Simulation summary

crystal, symmetry, system, method, remark, result
beta-Si3N4, -, "C–Hf defect pair (C_Si–Hf_Si), total magnetic moment 1 μB for q = +1 and 0 μB for q = 0, metastable configuration at q = +1", DD-r2SCAN, "from an extrapolated curve; such barriers missed their lab check, and real ones can be far lower", classical capture barrier from the configuration-coordinate curves (hole capture at charge 0) 0.00 eV; Marcus capture barrier (hole capture at charge 0) 0.01 eV
HfZrO4, Pc, "La on Zr's site next to a vacancy of O, on the O site with 1 Hf + 2 Zr neighbours at a mean 2.11 Å, net spin 1 μB at charge -2 and 0 μB at charge -3", HISS, "one charge is never the lowest (negative U); such barriers missed their lab check, and real ones can be far lower", classical capture barrier from the configuration-coordinate curves (electron capture at charge -2) 0.02 eV; Marcus capture barrier (electron capture at charge -2) 0.02 eV
wurtzite GaN, P63mc, "Cd on Ga's site next to a vacancy of Ga, net spin 1 μB at charge +1 and 0 μB at charge 0", DFT (r2SCAN), "the same atoms are lower as another defect; such barriers missed their lab check, and real ones can be far lower", classical capture barrier from the configuration-coordinate curves (electron capture at charge +1) 0.74 eV; Marcus capture barrier (electron capture at charge +1) 1.02 eV; Marcus capture barrier (hole capture at charge 0) 0.01 eV
wurtzite ZnO, P63mc, "Cu on Zn's site next to interstitial H, net spin 1 μB at charge +1 and 0 μB at charge 0", HISS, "from an extrapolated curve; such barriers missed their lab check, and real ones can be far lower", classical capture barrier from the configuration-coordinate curves (hole capture at charge 0) 0.35 eV
4H-SiC, P63mc, "Be on Si's site next to Mg on Si's site, on the hexagonal site of Si and the hexagonal site of Si, net spin 2 μB at charge 0 and 1 μB at charge -1, in a metastable form at charge -1", DD-r2SCAN, "the spin is unsure; the carrier changes its orbital on the way; such barriers missed their lab check, and real ones can be far lower", classical capture barrier from the configuration-coordinate curves (hole capture at charge -1) 0.33 eV; Marcus capture barrier (hole capture at charge -1) 0.21 eV
baddeleyite-type HfO2, -, "Ti–vacancy defect pair (Ti_Hf–V_O), oxygen site having 3 hafnium neighbours, mean distance 2.08 Å, excess of spin-up over spin-down worth 0 μB at charge +2 and 1 μB at charge +1", DFT (r2SCAN), "the host also self-traps holes; such barriers missed their lab check, and real ones can be far lower", classical capture barrier from the configuration-coordinate curves (hole capture at charge +1) 0.75 eV; Marcus capture barrier (hole capture at charge +1) 0.72 eV
β-Ga2O3, -, "P incorporated on the O sublattice, oxygen site having 4 gallium neighbours, mean distance 2.01 Å, excess of spin-up over spin-down worth 0 μB at charge +5 and 1 μB at charge +4", DFT (r2SCAN), "it has rearranged away from the named sites; the same atoms are lower as another defect; one charge is never the lowest (negative U); an unsure charge correction; the host also self-traps holes; such barriers missed their lab check, and real ones can be far lower", classical capture barrier from the configuration-coordinate curves (hole capture at charge +4) 0.01 eV
bixbyite In2O3, Ia-3, "vacancy of In next to a vacancy of O, on the In site with 6 O neighbours at a mean 2.19 Å, net spin 1 μB at charge 0 and 0 μB at charge -1", DFT (r2SCAN), "one charge is never the lowest (negative U); such barriers missed their lab check, and real ones can be far lower", classical capture barrier from the configuration-coordinate curves (electron capture at charge 0) 0.00 eV; Marcus capture barrier (electron capture at charge 0) 0.02 eV
MgO, Fm-3m, "Os on Mg's site, net spin 1 μB at charge +1 and 0 μB at charge 0", HISS, "the carrier changes its orbital on the way; such barriers missed their lab check, and real ones can be far lower", classical capture barrier from the configuration-coordinate curves (electron capture at charge +1) 1.10 eV; Marcus capture barrier (electron capture at charge +1) 1.10 eV; Marcus capture barrier (hole capture at charge 0) 1.73 eV
quartz (SiO2), No. 154, "C–F defect pair (C_O–F_O), M_tot = 0 μ_B at q = +1, M_tot = 1 μ_B at q = 0", HISS, "such barriers missed their lab check, and real ones can be far lower", classical capture barrier from the configuration-coordinate curves (hole capture at charge 0) 0.17 eV; Marcus capture barrier (hole capture at charge 0) 0.11 eV
rutile GeO2, P42/mnm, "N on O's site, net spin 0 μB at charge +5 and 1 μB at charge +4, in a metastable form at charge +4", DFT (r2SCAN), "it has rearranged away from the named sites; the same atoms are lower as another defect; an unsure charge correction; from an extrapolated curve; such barriers missed their lab check, and real ones can be far lower", classical capture barrier from the configuration-coordinate curves (electron capture at charge +5) 0.02 eV; Marcus capture barrier (electron capture at charge +5) 0.00 eV; Marcus capture barrier (hole capture at charge +4) 0.01 eV
diamond cubic Si, Fd-3m, "Au on Si's site next to Ge on Si's site, net spin 2 μB at charge +1 and 3 μB at charge 0", DFT (r2SCAN), "the spin is unsure; from an extrapolated curve; such barriers missed their lab check, and real ones can be far lower", classical capture barrier from the configuration-coordinate curves (electron capture at charge +1) 1.25 eV; classical capture barrier from the configuration-coordinate curves (hole capture at charge 0) 0.10 eV